First-principles data

| Compound | Symmetry | Functional | Average vibrational frequency of the calcium atoms [cm-1] | Average vibrational frequency of the nitrogen atoms [cm-1] | Average vibrational frequency of the selenium atoms [cm-1] |
|---|---|---|---|---|---|
| Ca5N2Se2 | C2/m | DFT (r2SCAN) | 190 | 343 | 133 |